[HSE06 ΔSCF on r2SCAN+rVV10 geometries] OH-terminated m-HfO2(-111) (terminal OH: 2.3 nm⁻², bridging OH: 2.3 nm⁻²), Hf atom (in C8H13HfO; bonded to O and 6 C, and to 2 O of the surface) of the adsorbed product of the step O-H* + Hf(MeCp)2Me(OMe) → O-Hf(MeCp)Me(OMe)* + MeCpH, coverage 0.76 per nm² (remark: not checked against measurements; the product may have lower forms; less sure for a transition metal in a compound): core-level Hf 4f7/2 binding-energy shift (relative to Hf bonded to O and 11 C in gaseous Hf(MeCp)2Me(OMe)) = 0.25 eV